ZrS2 (space group R-3m) was studied in PBEsol0, where its computed smallest direct gap equals 3.046 eV.
Within M06-SX, Hf₃PtSe₈ (space group #1) (-2% biaxial strain in the (001) plane) is found to have a computed smallest direct gap of 1.315 eV.